Compound; Symmetry; Method; Result; experimental value
cubic intermetallic Hf3Bi; No. 223; r²SCAN+rVV10; "mass density 14.03 g/cc; formation energy ΔEcp relative to the most competing phases 95 meV/atom; cohesive energy 5.77 eV per atom; total density of states (TDOS) at EF 1.22 per eV per atom"; -
orthorhombic tantalum boride (Ta3B2); No. 65; r2SCAN; "mass density 14.79 g/cc; cohesive energy 7.96 eV per atom; total density of states (TDOS) at EF 0.284 per eV per atom"; Ta3B2 (tetragonal, P4/mbm): density 14.92 g/cm³ (theoretical density from lattice)